Computed values

When HfPdNi2Si4 (space group Pm, #6) is calculated with LDA (VWN), the density of states within about 0.2 eV of the Fermi level is 0.433 states/eV per atom. When AgGaP2SeS5 (space group P1, #1) is calculated with LDA (remark: doubtful: it includes the strain energy of another functional's geometry), the energy of formation is -0.38 eV/atom. When SrPbMo2O8 (space group I-4, #82) (-1.6% uniaxial strain parallel to [001]) is calculated with HSE06+BSE (remark: doubtful: the k-points may have missed a band edge, or a crossing of bands), the binding energy of the lowest direct exciton is 1.135 eV. We ran TPSS on Sc4Pt3Zn (space group P4/mmm) (+1.6% biaxial strain in the (001) plane) and found that its density of states within about 0.2 eV of the Fermi level is 0.581 states/eV per atom.